DFT results

| Crystal | Symmetry | Case | Theory | Remark | Directionally averaged hole effective mass (harmonic mean) [m₀] |
|---|---|---|---|---|---|
| Ba2ZrHfO6 | No. 225 | - | MS2 | doubtful | 1.238 |
| Si2CO6 | No. 5 | - | LDA | - | 2.581 |
| Cu2AlGaSe4 | P-3m1 | - | PBE+U | - | 0.513 |
| SiWO5 | No. 6 | +1% biaxial strain in the (001) plane | PBEsol | doubtful | 3.522 |
| AlPO4 | P63mc | +2.4% biaxial strain in the (0001) plane | PBE+D3(BJ) | doubtful | 1.801 |
| Mo4SSe5Te2 | No. 156 | - | PBE+D3(BJ) | - | 0.992 |
| Ga2AlP2Sb | No. 44 | -2.25% biaxial strain in the (001) plane | PBEsol | doubtful | 0.191 |
| tetragonal Sr2NiMoO6 | - | +1% uniaxial strain along [100] | r2SCAN | doubtful | 0.683 |